Within HSE06, WMo2Ge4Si2(100) (Fmm2) (9.2 Å thick film) is found to have a density of states N(E) averaged over approximately E_F ± 0.2 eV of 0.420 states/eV per atom.
Within TM, the (111) surface plane of copper phosphide (Cu2P) (Fm-3m) (9.4 Å thick film) is found to have a density of states N(E) averaged over approximately E_F ± 0.2 eV of 0.536 states/eV per atom.
Within HSE06, intermetallic NbCoAl(100) (Pnma) (12.1 Å thick film) is found to have a density of states N(E) averaged over approximately E_F ± 0.2 eV of 0.573 states/eV per atom.
Sc2RhGeSi (C2/m) was studied in HSE06, where its density of states N(E) averaged over approximately E_F ± 0.2 eV equals 0.382 states/eV per atom.
Within r²SCAN+SOC, the (100) surface plane of hafnium niobium nitride (HfNb4N5) (I4/m) (7.0 Å thick film) is found to have a density of states N(E) averaged over approximately E_F ± 0.2 eV of 0.399 states/eV per atom.
intermetallic Zr3FeCu (C2/m) was studied in PBEsol, where its density of states N(E) averaged over approximately E_F ± 0.2 eV equals 0.969 states/eV per atom, its Hill shear modulus equals 23.78 GPa, its E_Hill equals 66.79 GPa, its VRH Poisson's ratio equals 0.404, its longitudinal sound velocity v_l (polycrystalline) equals 4.500 km/s and its transverse wave speed c_T in a polycrystalline solid equals 1.803 km/s.
Within r²SCAN+SOC, intermetallic Pt4Cu(110) (I4/m) (12.9 Å thick film) is found to have a density of states N(E) averaged over approximately E_F ± 0.2 eV of 1.225 states/eV per atom.
Within PBEsol, intermetallic LaPt(100) (Cmcm) (7.9 Å thick film) is found to have a density of states N(E) averaged over approximately E_F ± 0.2 eV of 0.799 states/eV per atom.
Ba2AuSe (Cmcm) was studied in HISS, where its density of states N(E) averaged over approximately E_F ± 0.2 eV equals 0.485 states/eV per atom.
Within PBEsol, CaBSi(11-20) (P-6m2) (10.6 Å thick film) is found to have a density of states N(E) averaged over approximately E_F ± 0.2 eV of 0.438 states/eV per atom.
Within r2SCAN, intermetallic MoPd8(110) (I4/mmm) (5.8 Å thick film) is found to have a density of states N(E) averaged over approximately E_F ± 0.2 eV of 0.757 states/eV per atom.
The (010) surface plane of aluminum antimonide (AlSb) (Cm) (6.4 Å thick film) was studied in PBEsol (remark: doubtful), where its density of states N(E) averaged over approximately E_F ± 0.2 eV equals 0.262 states/eV per atom.
Pd4CuSn (C2/m) was studied in r2SCAN, where its density of states N(E) averaged over approximately E_F ± 0.2 eV equals 0.387 states/eV per atom.
Within HSE06, a (100)-oriented film of intermetallic MgAg2Cu (thickness ≈ 10 Å, indexed as {110} in the underlying tetragonal cell, Au substituted for the outermost Ag) is found to have a density of states N(E) averaged over approximately E_F ± 0.2 eV of 0.286 states/eV per atom.
Within HSE06, intermetallic PtCu3 (P6_3/mmc) is found to have a density of states N(E) averaged over approximately E_F ± 0.2 eV of 0.240 states/eV per atom.
The (101) surface plane of niobium sulfide (Nb5S4) (I4/m) (6.2 Å thick film) was studied in r²SCAN+SOC, where its density of states N(E) averaged over approximately E_F ± 0.2 eV equals 0.506 states/eV per atom.
Within r²SCAN+rVV10, an atomically thin sheet of chromium palladium telluride (Cr2PdTe6) (P-31m) (1L) is found to have a density of states N(E) averaged over approximately E_F ± 0.2 eV of 0.290 states/eV per atom, a degree of spin polarisation around E_F of 29.00 % and a maximum local spin moment of 3.059 Bohr magnetons.
Within r²SCAN+SOC, intermetallic SrPtZn (P4/nmm) is found to have a density of states N(E) averaged over approximately E_F ± 0.2 eV of 0.311 states/eV per atom.
Within mBEEF, intermetallic Nb2VAu2(001) (I4/mmm) (7.6 Å thick film) (remark: doubtful) is found to have a density of states N(E) averaged over approximately E_F ± 0.2 eV of 1.046 states/eV per atom.
intermetallic FeCo3(10-10) (P-3m1) (4.2 Å thick film) was studied in PBEsol, where its density of states N(E) averaged over approximately E_F ± 0.2 eV equals 1.183 states/eV per atom, its degree of spin polarisation around E_F equals -65.52 % and its maximum local spin moment equals 2.779 Bohr magnetons.
intermetallic RhZn2Ga (P6_3/mmc) was studied in r²SCAN+SOC, where its density of states N(E) averaged over approximately E_F ± 0.2 eV equals 0.438 states/eV per atom.
Within MGGAC, the (101) surface plane of palladium germanide (Pd2Ge) (I4/mmm) (13.3 Å thick film) is found to have a density of states N(E) averaged over approximately E_F ± 0.2 eV of 0.286 states/eV per atom.
The (11-20) surface of CoNiCu6 (P3m1) (3.7 Å film) was studied in HSE06, where its density of states N(E) averaged over approximately E_F ± 0.2 eV equals 0.251 states/eV per atom, its degree of spin polarisation around E_F equals -3.44 % and its maximum local spin moment equals 2.089 Bohr magnetons.
intermetallic AuInBi(10-10) (P6_3mc) (7.8 Å thick film) was studied in HSE06, where its density of states N(E) averaged over approximately E_F ± 0.2 eV equals 0.376 states/eV per atom.
intermetallic BaSnBi2(010) (Cmcm) (12.3 Å thick film) was studied in r2SCAN, where its density of states N(E) averaged over approximately E_F ± 0.2 eV equals 0.334 states/eV per atom.
Within PBEsol+SOC, intermetallic CoPt3Ni2(010) (Cmmm) (5.7 Å thick film) is found to have a density of states N(E) averaged over approximately E_F ± 0.2 eV of 1.565 states/eV per atom, a maximum local spin moment of 2.008 Bohr magnetons and a maximum absolute local orbital moment of 0.156 Bohr magnetons.
Within HSE06, the (101) surface of Nb5Al3 (I4/mcm) (6.8 Å film) is found to have a density of states N(E) averaged over approximately E_F ± 0.2 eV of 0.576 states/eV per atom.
BaPt2GeBi(100) (P2_1/m) (9.5 Å thick film) was studied in r2SCAN, where its density of states N(E) averaged over approximately E_F ± 0.2 eV equals 0.496 states/eV per atom.
Within PBEsol, the (11-20) surface of FeCo3Ni2 (P3m1) (6.1 Å film) is found to have a density of states N(E) averaged over approximately E_F ± 0.2 eV of 1.287 states/eV per atom, a degree of spin polarisation around E_F of -67.75 % and a maximum local spin moment of 2.935 Bohr magnetons.
intermetallic Ti4Pd(001) (I4/mmm) (8.5 Å thick film) was studied in r2SCAN, where its density of states N(E) averaged over approximately E_F ± 0.2 eV equals 1.121 states/eV per atom.
Within HSE06, the (101) surface plane of hafnium titanium silicide (HfTi2Si2) (P4/mbm) (7.5 Å thick film) is found to have a density of states N(E) averaged over approximately E_F ± 0.2 eV of 0.562 states/eV per atom.
The (11-20) surface plane of titanium indium nitride (Ti2In2N) (R-3m) (6.2 Å thick film) was studied in PBEsol, where its density of states N(E) averaged over approximately E_F ± 0.2 eV equals 0.642 states/eV per atom.